{"compound": "TiMnRhCo", "space_group": "F-43m", "system": "(110) slab, 8.4-Å-thick slab", "method": "GGA-PBEsol", "magnetic moment [μB per atom]": 1.04}
{"compound": "MnRh2Sb", "space_group": "I4/mmm", "method": "r²SCAN+rVV10", "magnetic moment [μB per atom]": 1.12}
{"compound": "Cr2Rh5", "system": "(001) film, film thickness ca. 10 Å, Miller–Bravais indices {11-23} in the hexagonal parent, Au substitution at the outermost Rh positions", "method": "GGA-PBEsol", "remark": "doubtful", "magnetic moment [μB per atom]": 0.15}
{"compound": "KCrS2", "space_group": "P-3m1", "system": "(11-20) slab, 5.4-Å-thick slab", "method": "mBEEF", "magnetic moment [μB per atom]": 0.58}
{"compound": "BaCuCrS3", "space_group": "P21/m", "method": "HSE", "magnetic moment [μB per atom]": 0.50}
{"compound": "MnCo2Al", "system": "(110) film, approximately 10 Å thick", "method": "HSE", "remark": "doubtful: the cells may be in different spin or electronic states, so their differences needn't come from the stated change", "magnetic moment [μB per atom]": 1.52}
{"compound": "Fe7Co", "space_group": "Fmmm", "system": "(110) slab, 7.9-Å-thick slab", "method": "GGA-PBEsol", "remark": "doubtful", "magnetic moment [μB per atom]": 0.85}
{"compound": "Mg2Sc3Ni2", "space_group": "Cmmm", "method": "vdW-DF-cx", "magnetic moment [μB per atom]": 0.00}
{"compound": "Rb2RuCl5Br", "space_group": "I4mm", "method": "WC", "magnetic moment [μB per atom]": 0.22}
{"compound": "Co7Cu", "space_group": "Imm2", "system": "(100) slab, 3.7-Å-thick slab", "method": "r²SCAN", "magnetic moment [μB per atom]": 1.70}
{"compound": "UPS", "space_group": "P4/nmm", "system": "(100) slab, 14.8-Å-thick slab", "method": "HSE", "magnetic moment [μB per atom]": 0.80}
{"compound": "MnNb2S6", "space_group": "C2/m", "system": "sheet, 2-layer stack", "method": "rVV10", "remark": "not the ground state", "magnetic moment [μB per atom]": 0.32}
{"compound": "Ti6VFe2Pt3N3", "space_group": "C2/m", "method": "GGA-PBEsol", "remark": "doubtful: it relaxed to a cell whose proportions differ from the given one's by over 8%", "magnetic moment [μB per atom]": 0.07}
{"compound": "HoRu2Ge2", "space_group": "I4/mmm", "method": "PBEsol+SOC", "magnetic moment [μB per atom]": 0.71}
{"compound": "Sr2NiO3Cl", "system": "(100) film, roughly 8 Å in thickness, outermost Ni sites occupied by Co", "method": "optPBE-vdW", "magnetic moment [μB per atom]": 0.23}
{"compound": "Nb2Fe", "space_group": "I4/mcm", "system": "(100) slab, 9.0-Å-thick slab", "method": "GGA-PBEsol", "magnetic moment [μB per atom]": 0.12}
{"compound": "Pt3Cu", "system": "(110) film, parent-cubic {100} orientation, thickness of about 10 Å, with replacement of the outermost platinum by nickel", "method": "r²SCAN", "magnetic moment [μB per atom]": 0.41}
{"compound": "NaLi2CrO4", "space_group": "I-42m", "system": "(100) surface, 7.5 Å film", "method": "HISS", "magnetic moment [μB per atom]": 0.12}
{"compound": "B1 NpSb", "method": "r²SCAN-L", "magnetic moment [μB per atom]": 1.96}
{"compound": "Cs2NpBr6", "space_group": "Fm-3m", "system": "(111) slab, 12.7-Å-thick slab", "method": "PBEsol+SOC", "magnetic moment [μB per atom]": 0.30}
{"compound": "FeIr2Pt", "system": "(100) film, roughly 8 Å in thickness, outermost Fe sites occupied by Ru", "method": "r²SCAN", "remark": "doubtful", "magnetic moment [μB per atom]": 0.23}
{"compound": "Zr2VTe6", "space_group": "C2/m", "system": "sheet, thickness 1 layer", "method": "LDA", "magnetic moment [μB per atom]": 0.17}
{"compound": "Ti3CoS6", "space_group": "R-3", "system": "(11-20) slab, 8.6-Å-thick slab", "method": "GGA-PBEsol", "magnetic moment [μB per atom]": 0.04}
{"compound": "CoPt2Cu", "space_group": "P4/mmm", "system": "(110) slab, 7.6-Å-thick slab", "method": "HSE", "remark": "doubtful: the cells may be in different spin or electronic states, so their differences needn't come from the stated change", "magnetic moment [μB per atom]": 0.76}
{"compound": "MnFe2Ni2", "space_group": "C2/m", "method": "GGA-PBEsol", "remark": "doubtful", "magnetic moment [μB per atom]": 0.58}
{"compound": "FePt2Ni8", "system": "(100) film, film thickness ~12 Å, plane indexed on the ordered lattice", "method": "GGA-PBEsol", "magnetic moment [μB per atom]": 0.81}
{"compound": "double perovskite La2NiPtO6", "method": "GGA-PBEsol", "magnetic moment [μB per atom]": 0.20}
{"compound": "Pr2O2S", "space_group": "P-3m1", "method": "MVS", "magnetic moment [μB per atom]": 0.80}
{"compound": "RhCo", "space_group": "P4/mmm", "system": "(101) slab, 10.5-Å-thick slab", "method": "PBEsol+SOC", "magnetic moment [μB per atom]": 1.29}
{"compound": "Tb2BiO2", "space_group": "I4/mmm", "method": "HSE", "magnetic moment [μB per atom]": 2.39}
{"compound": "GdCuO2", "space_group": "R-3m", "system": "(11-20) slab, 7.2-Å-thick slab", "method": "r²SCAN", "magnetic moment [μB per atom]": 1.75}
{"compound": "FeNiGe", "space_group": "P-62m", "method": "HSE", "magnetic moment [μB per atom]": 0.97}